Simulation summary

bare Co(0001), surface Co atom (bonded to 9 Co, and to Cl of the adsorbate; 0.1 Å above the adsorbate-free surface's top heavy atom; one of 10 alike) beside reacted GeCl4 (split into Ge (on Co) and 4 × Cl (on Co)), coverage 1.19 per nm² by RPBE ΔSCF on r²SCAN+rVV10 geometries (remark: its lab check passed, but had no case like this; other products may be lower; about the mean of a spin-split line) → Co 2p3/2 chemical shift referenced to the substrate's own Co 2p3/2 line -0.17 eV